crystal & case & functional & remark & Arrhenius activation energy E$_{a}$,des for desorption of the intact molecule, T = 400 °C [eV] & log10 k$_{des}$ (k$_{des}$ in s⁻¹) for desorption of the intact molecule at 250 °C & log10 k$_{des}$ (k$_{des}$ in s⁻¹) for desorption of the intact molecule at 400 °C & log10 k$_{des}$ (k$_{des}$ in s⁻¹) for desorption of the intact molecule at 550 °C \\
\hline
a-SiO$_{2}$ slab with 4.1 surface OH per nm² & MoCl5 adsorbed on a full inhibitor layer of pinacolborane (bound by HBpin + H* → BC6H12O2* + H2; 2.8 per nm²), less one molecule per cell,, cell footprint 1.45 nm² & transition-state theory on optB88-vdW//r2SCAN+rVV10 & not checked against measurements; one patch of a glass that a learned potential made; the slab has a lower form; with estimated vibrations & 0.83 & 8.5 & 10.3 & 11.4 \\